Ca1 Zn5 Zr4 (space group P4/mmm) was studied in LDA (remark: doubtful: it includes the strain energy of another functional's geometry), where its formation energy equals -0.26 eV atom⁻¹.

Al1 Cr4 Te8 (space group F-43m) was studied in r2SCAN, where its density of states within about 0.4 eV of the Fermi energy equals 0.312 states/eV per atom, its spin polarization ratio near the Fermi energy equals 40.50 % and its maximum atom-resolved spin moment equals 3.254 μ_B.

Within PBEsol, Pd3Au2In2Sn (space group R3m) is found to have a compression modulus of 104 GPa.

Within PBEsol, Sc_Nb in cubic niobium carbide (sublattice concentration 1/16) (remark: doubtful) is found to have a ΔE_sub of -0.43 eV.